Calculated properties

1. amorphous WO3 with 4.1 OH per nm² (a model of tungsten's native oxide) versus amorphous SiO2 with 4.1 OH per nm², initial uptake of bis(cyclopentadienyl)dihydridomolybdenum with no inhibitor, precursor at 10 Pa: transition-state theory on r2SCAN+rVV10 (no better than guessing on published processes) (remark: this method missed its lab check on sticking probabilities; first steps on ideal surfaces, not a film's selectivity; one patch of a glass that a learned potential made; the slab has a lower form; this approach missed its lab check on selectivity; uptake on SiO2 may be too high) decades of uptake selectivity, oxidised W over SiO2, at 350 °C 2.0